First-principles data

1. SrGaSn (space group P6_3/mmc, no. 194): r2SCAN meta-GGA number of electrons in occupied 5p states per Sn atom 3.3, mean energy of the filled tin 5p states measured from the Fermi level -2.57 eV
2. Sc3CoBi (space group P21/m): r2SCAN meta-GGA elastic stiffness C44 39.5 GPa, elastic stiffness C55 33.8 GPa, elastic stiffness C66 38.6 GPa, elastic stiffness C15 -10.4 GPa, elastic stiffness C25 3.6 GPa, elastic stiffness C35 -9.1 GPa
3. HfRh2Ir (space group P4/mmm): r2SCAN meta-GGA calculated band gap including spin-orbit coupling 0.00 eV
4. ScPtAl4Ge2 (space group R-3m, no. 166): r2SCAN meta-GGA free-carrier plasma frequency 3.90 eV, r.m.s. Fermi speed 7.20 ×10⁵ m/s, product of resistivity and mean free path 25.3 ×10⁻¹⁶ Ω m², ħω_p,min 2.70 eV, highest plasma frequency ωp in any direction 4.38 eV, ρλ product along the best axis 19.3 ×10⁻¹⁶ Ω m²